Task: estimate the DFT (PBEsol) result for a free-standing 1.22 nm thick (111) film of CoAl (space group Pm-3m) (15 atomic layers, both faces Al-terminated) (remark: not checked against measurements).
Answer: excess energy over the bulk crystal (0 K, surplus atoms referred to Al metal) 0.227 eV/atom and excess energy per nominal surface area (0 K, surplus atoms referred to Al metal) 1.97 J/m²